Calculated properties

r²SCAN+rVV10 predicts that (benzene)(1,3-cyclohexadiene)ruthenium adsorbed on a-Al₂O₃ slab with 7.2 surface OH per nm² (cell footprint 1.11 nm²) (remark: includes a surface proton's move; one patch of a glass that a learned potential made; the slab has a lower form) has a shortest distance from the molecule's Ru to the surface's H of 2.74 Å and a net Bader charge of the adsorbed molecule of 0.03 e.
r²SCAN+rVV10 gives (benzene)(1,3-cyclohexadiene)ruthenium adsorbed on a-Ta₂O₅ slab with 4.7 surface OH per nm² (cell footprint 1.27 nm²) (remark: one patch of a glass that a learned potential made; the slab has a lower form) a shortest distance from the molecule's Ru to the surface's H of 2.64 Å, an elongation of the molecule's most stretched Ru-C bond on adsorption of 3 % and a net Bader charge of the adsorbed molecule of 0.08 e.
r²SCAN+rVV10 predicts that bis(ethylcyclopentadienyl)ruthenium adsorbed on a full inhibitor layer of acetylacetone (enol) (bound by Hacac → C5H7O2* + H*; 0.7 per nm²) on amorphous SiO2 with 4.1 OH per nm² (1.45 nm² cell) (remark: one patch of a glass that a learned potential made; the slab has a lower form) has a shortest distance from the molecule's Ru to the surface's H of 2.54 Å, a height of the precursor's Ru above the undisturbed layer's top heavy atom of -1.3 Å and a net Bader charge of the adsorbed molecule of 0.08 e.